* IrRhGe2 (Pmc21), periodic 1/1 multilayer: r²SCAN average nearest-neighbor distance around Rh (CN = 10) 2.710 angstrom
* ScTiCuAl3 (P3m1), periodic 1/1 multilayer: r²SCAN enthalpy of formation -0.4 eV per atom